Task: estimate the r2SCAN+rVV10 result for NiSc₅Mg₄ in P4/mmm, No. 123 (uniaxial strain ε = -1% along [001]).
Answer: calculated band gap 0.00 eV

Q: What does DFT-HSE06 give for ordered Hf₀.₅Ti₀.₅Ga₂Al₃ in I4̄2m, No. 121?
A: The calculated band gap is 0.00 eV.